First-principles data

Calculations on cadmium-site nickel (Ni_Cd) in chalcopyrite cadmium germanium arsenide [#122] (substituted fraction x = 1/8) with GAM (remark: doubtful: the moment doesn't fit the electron count, so bands are partly filled on this k-mesh) yield a computed electronic gap between occupied and empty levels of 0.000 eV.
With HSE06, we obtain for the (100) surface of Nb3N [Pnma] (11.0 Å film) a computed E_g of 0.0 eV.
With PBEsol, we obtain for a neutral cobalt-site vacancy (V_Co) in thallium cobalt trichloride [#194] (30-atom supercell) a mean density of states in a window of roughly ±0.4 eV centred on E_F of 0.408 states/eV per atom, a spin polarization around the Fermi energy of -61.61 %, a net spin magnetization integrated over the cell of 9 μ_B and a maximum spin magnetic moment on a single atom of 2.425 μ_B.
Calculations on a sheet of Ge2SeTe with HSE12 (remark: doubtful) yield a conduction band minimum below the vacuum level of 3.3 eV.